DFT results

| Compound | Symmetry | Case | Theory | Remark | Electron effective mass m* [m0] | expt. |
|---|---|---|---|---|---|---|
| hexagonal diamond silicon | - | (10-10) biaxial strain, ε = -0.5% | LDA | doubtful: the gap is so narrow that the bands may be inverted | 0.26 | unstrained Si (phase not stated): electron mass = 0.19 m_e (light electrons (smaller of two masses)) |
| palladium dibromide | No. 15 | - | LDA | - | 0.52 | - |
| Cd2ZnSeTe2 | No. 44 | (100) biaxial strain, ε = +2% | r²SCAN | - | 0.09 | - |
| As2Se3 | - | sheet, on the lattice of As2S3 | GGA-PBE | - | 0.93 | - |